Calculated properties

| Compound | Space group | Method | Result |
|---|---|---|---|
| AlZn11Mg17 | Cm | r2SCAN | nearest neighbours (Zn–Zn) 2.58 Å; nearest neighbours (Zn–Al) 2.62 Å; nearest neighbours (Mg–Zn) 2.78 Å; nearest neighbours (Mg–Al) 2.84 Å; nearest neighbours (Mg–Mg) 2.95 Å |
| InRuCsH6 | P312 | r2SCAN | nearest neighbours (Ru–H) 1.68 Å; nearest neighbours (In–H) 2.17 Å; nearest neighbours (Cs–H) 2.82 Å |
| Mn11ScB | P1 | r2SCAN | nearest neighbours (Mn–B) 2.29 Å; nearest neighbours (Mn–Mn) 2.32 Å; nearest neighbours (Sc–Mn) 2.98 Å |
| BiSn2CoLa | P4/mmm | r2SCAN+rVV10 | nearest neighbours (Co–Sn) 2.47 Å; nearest neighbours (La–Co) 2.57 Å; nearest neighbours (La–Bi) 3.50 Å |